{"formula": "C4H8N10O8", "sg": "P-1", "case": "-0.8% biaxial strain in the (010) plane", "xc": "HSE06+D3(BJ)", "remark": "doubtful", "hole effective mass mh* harmonically averaged over directions [m0]": 5.857}
{"formula": "Ca4RuO6", "sg": "R-3c", "xc": "TM", "density of electronic states g(E) within roughly 0.4 eV on either side of the Fermi level [states/eV per atom]": 0.200, "DOS spin polarization near EF [%]": -90.81, "largest local spin magnetic moment μ_spin [μB]": 1.400}
{"formula": "AgAuGa8", "sg": "C222", "xc": "MACE-MPA-0 (machine-learned potential)", "remark": "doubtful: it relaxed to a cell whose proportions differ from the given one's by over 8%; without LO-TO splitting", "highest optical phonon frequency at Γ [cm⁻¹]": 160}
{"formula": "Sr2Ca2Sb2S", "sg": "I4/mmm", "xc": "TPSSh", "theoretical minimum vertical band gap [eV]": 1.662}
{"formula": "CdZnSnO4", "sg": "P2/m", "xc": "HSEsol", "theoretical minimum vertical band gap [eV]": 2.270, "median optical transition energy E_med [eV]": 9.739}
{"formula": "CO2", "sg": "Fm-3m", "xc": "DFT-HSE06", "remark": "doubtful: it includes the strain energy of another functional's geometry", "energy difference ΔE with respect to the Cc phase [meV atom⁻¹]": 3767}
{"formula": "In2AlGaS4", "sg": "P1", "xc": "DFT-PBEsol", "median optical transition energy E_med [eV]": 3.585}
{"formula": "ordered Ge0.5Si0.5O2", "sg": "I41md", "case": "+3% biaxial strain in the (001) plane, other dimensions held", "xc": "DFT-PBEsol", "softest optical mode frequency at q = 0 (negative if unstable) [cm⁻¹]": 187.5, "⟨ε∞⟩": 4.051, "direction-averaged n(0)": 2.013, "birefringence Δn (ne − no)": 0.059}
{"formula": "La2Ni3MnPb4", "sg": "P-4m2", "xc": "DFT-PBEsol", "remark": "not the ground state; doubtful", "DOS spin polarization near EF [%]": -4.15}
{"formula": "BaPbAu2As2", "sg": "P-3m1", "case": "on the lattice of BaCaAu2As2", "xc": "DFT-PBEsol", "density of electronic states g(E) within roughly 0.2 eV on either side of the Fermi level [states/eV per atom]": 0.129}
{"formula": "Li2PbGeS3Se", "sg": "Cmc21", "case": "Cm order with 39% unlike pairs", "xc": "DFT-HSE06", "density [g/cm^3]": 4.510, "average nearest-neighbor distance [Å]": 2.389, "a [Å]": 9.255, "b-axis length [Å]": 9.380, "c-axis lattice parameter [Å]": 7.954}
{"formula": "Pd2Pt6Si", "sg": "Immm", "xc": "DFT-r2SCAN", "theoretical band gap [eV]": 0.0}
{"formula": "Nb2RuIrO8", "sg": "Imm2", "case": "+1% biaxial strain in the (001) plane", "xc": "TM", "average volume per atom [A^3/atom]": 11}
{"formula": "Co4PtPd2Ni3", "sg": "P4mm", "case": "at 20 GPa", "xc": "DFT-PBEsol", "magnetic moment per atom [μB/atom]": 1.0}
{"formula": "ordered Sn0.4Ge0.3Si0.3", "sg": "Imm2", "case": "-3% biaxial strain in the (001) plane", "xc": "PET-OMat-S (machine-learned potential)", "average volume per atom [A^3/atom]": 27}
{"formula": "Mg5Sc3", "sg": "Cmmm", "xc": "DFT-PBEsol", "Debye temperature (elastic) [K]": 397.9}